First-principles data

* monoclinic HfO2, interstitial carbon, charge +4, C1 symmetry, local vibrational mode: the highest of 4: r2SCAN (remark: its lab check passed, but had no case like this; the structure may be metastable in r2SCAN) harmonic isotope shift ν(¹³C) − ν(¹²C) for substitution of the defect C atom -34.3 cm^-1, Δω_harm (¹⁶O → ¹⁸O at an O site 1.39 Å from the defect C) -5.4 cm^-1